Calculated properties

Q: What does r2SCAN+rVV10 give for triethylaluminium adsorbed on clean (110) facet of W (1.13 nm² cell) (remark: a lower, reacted state exists)?
A: The shortest distance from the molecule's Al to the surface's W is 2.63 Å, the shortest distance from the molecule's C to the surface's W is 2.44 Å, the elongation of the molecule's most stretched Al-C bond on adsorption is 10 % and the net Bader charge of the adsorbed molecule is 0.04 e.